Computed values

formula  symmetry  system  functional  coherence fraction κ_C/κ_L at 300 K (MLIP, BTE) [%]  four-phonon scattering fraction for heat-carrying phonons at 300 K (BTE, MLIP) [%]  phonon mean free path at which the normalized cumulative κ_L reaches 0.5 (BTE with an MLFF, T = 300 K) [nm]  lattice thermal conductivity along the a axis at 300 K from the Boltzmann transport equation with a machine learning interatomic potential [W m⁻¹ K⁻¹]  b-axis lattice thermal conductivity at 300 K (machine-learned interatomic potential, phonon BTE) [W m⁻¹ K⁻¹]  lattice thermal conductivity κ_L in the c direction at 300 K from the phonon BTE with a machine learning interatomic potential [W m⁻¹ K⁻¹]
Cu₇K₃O₅  P-62c, no. 190  temperature: 300  Boltzmann equation in PET-MAD, on a structure that the potential relaxed and DFT didn't  21.44  15.3  15.2  1.35  1.35  0.99
AlGaO₃  C2/m, no. 12  temperature: 300  Boltzmann equation in PET-MAD, on a structure that the potential relaxed and DFT didn't  1.27  3.1  61.5  18.41  33.83  22.21
Al₂ZnSb₂Te  Cmc2₁, no. 36  temperature: 300  Boltzmann equation in PET-MAD, on a structure that the potential relaxed and DFT didn't  0.46  12.1  224.0  13.73  13.49  14.92
MoScNaRbO₄  R3m, no. 160  temperature: 300  Boltzmann equation in PET-OMat, on a structure that the potential relaxed and DFT didn't  4.25  11.4  12.1  8.32  8.32  2.55
Sn₄Ag₃NaGe₃Si₃As₁₂  R3, no. 146  temperature: 300  Boltzmann equation in PET-MAD, on a structure that the potential relaxed and DFT didn't  18.88  11.8  28.0  0.96  0.96  0.78
Zn₂HgK₂SiTe₆  C2/c, no. 15  temperature: 300  Boltzmann equation in PET-MAD, on a structure that the potential relaxed and DFT didn't  47.00  20.5  17.1  0.35  0.35  0.21
Mo₉Cu₂Tl₂Se₁₁  C2/c, no. 15  temperature: 300  Boltzmann equation in PET-MAD, on a structure that the potential relaxed and DFT didn't  22.74  11.7  36.9  0.79  0.69  0.97
Sn₂TiO₆  P4₂/mnm, no. 136  temperature: 300  Boltzmann equation in PET-MAD, on a structure that the potential relaxed and DFT didn't  2.00  4.0  55.1  18.52  18.52  20.34